DFT results

[GW (G0W0@HSE06)] trigonal AlAsSiS (space group P3m1), two-dimensional structure, N = 3 layers: calculated smallest direct gap = 2.534 eV
[r²SCAN] monoclinic FeBi2F8 (space group C2/m): calculated widest gap near the Fermi level = 2.078 eV, calculated gap between filled and empty levels = 0.975 eV
[vdW-DF3-opt1] In2PbF4 (space group I4/mmm): mean electron mass = 0.31 m_e
[rVV10] monoclinic GeBiGaTe4 (space group C2/m), two-dimensional structure, 1L: work function = 5.16 eV
[r²SCAN] tetragonal Y2ScAs2 (space group P4/mbm), point defect Sb_As, sublattice concentration 1/12: density of states within about 0.4 eV of the Fermi level = 0.685 states/eV per atom
[HSE06] hexagonal perovskite BaNiO3, point defect Rh_Ni, sublattice concentration 1/6 (remark: doubtful): calculated widest gap near the Fermi level = 1.925 eV
[r2SCAN+SOC] YSc3C2S2 (space group P3m1): calculated gap between filled and empty levels = 0.082 eV
[r²SCAN] cubic CaY2O4 (space group Fd-3m), point defect Pb_Y, sublattice concentration 1/16: lattice constant a = 9.616 Å, mean distance from the doped site to its 6 nearest neighbours = 2.382 Å, change in volume per atom = 0.471 %
[PBEsol] EuGe2-type BaSi2, neutral point defect H_i, 27-atom cell, Ba-rich growth conditions: defect formation energy = -0.15 eV
[WC] hexagonal HfPo(11-20) surface (space group P63/mmc), thickness t = 3.7 Å: work function = 3.56 eV
[MS-B86bl] Ti2TeSe6 (space group C2/m), sheet, 1 layer: electron affinity = 4.94 eV
[PBEsol] RbCuFCl2 (space group I4/mcm), (100) surface, 3.6 Å film: surface energy = 0.19 J/m2